Ag4 Eu1 Sb2 (R3̄m, rhombohedral) | DFT-HSE06 | density of states within about 0.2 eV of the Fermi level: 0.110 states/eV per atom | spin polarisation near the Fermi level: 19.77 % | largest spin moment on one atom: 7.000 μB
Ni2 Ti1 (Fd3̄m, cubic), -0.8% [001] uniaxial strain | DFT-PBEsol | volume: 12.0 Å³/atom
Pt2 Rh1 Ta1 (P4/mmm, tetragonal) | DFT-PBEsol | formation energy: -0.70 eV/atom
As1 In6 P4 Sb1 (Cm, monoclinic) | DFT-HSE06 | calculated band gap: 0.40 eV
Al1 As5 Ga2 In2 (R3m, rhombohedral) | rev-vdW-DF2 | formation energy: -0.27 eV/atom
lithium niobite (R3m, rhombohedral) | r2SCAN+D3(BJ)-ATM | mean electronic relative permittivity: 8.163 | long-wavelength refractive index (mean over directions): 2.857
C1 Sb1 Sc2 (P6₃/mmc, hexagonal) | DFT-HSE06 | formation energy: -0.89 eV/atom
AsSeCl (P21/m) | HSE06+D3(BJ) | calculated smallest direct gap: 1.432 eV | hole mass (harmonic mean over directions): 1.030 m_e | shear modulus (Hill average): 12.14 GPa | Young's modulus (Hill average): 31.52 GPa | Poisson's ratio (Hill average): 0.298
Ag1 Cu3 (P6̄m2, hexagonal) | WC | elastic constant C13: 89.24 GPa | elastic constant C33: 248.5 GPa | elastic constant C44: 36.86 GPa | Poisson's ratio (Hill average): 0.360 | longitudinal speed of sound in a polycrystal: 4.644 km/s | transverse speed of sound in a polycrystal: 2.170 km/s
KPbSb (P63mc) | PET-MAD-S 1.6+D3(BJ) (machine-learned potential) | formation energy: -0.46 eV/atom
Ba1 Ga2 In1 Si1 (Fmm2, orthorhombic) | DFT-PBEsol | density of states within about 0.4 eV of the Fermi level: 0.262 states/eV per atom | energy of mixing from BaGa3In and BaSi3In in the I4mm structure: -15.24 meV/atom
Mg4 O1 P2 (I4/mmm, tetragonal) | DFT-PBEsol | formation energy: -1.22 eV/atom
KTlSr2Br6 (R3) | DFT-PBEsol | formation energy: -1.90 eV/atom
Au3GeBi2 (I4/mmm) | DFT-r2SCAN | density of states within about 0.2 eV of the Fermi level: 0.428 states/eV per atom
Pt3 Ru1 (Pmmm, orthorhombic) | DFT-HSE06 | calculated band gap: 0.00 eV
CrP2 (P63/mmc) | PET-OMat-S (machine-learned potential) | formation energy: -0.34 eV/atom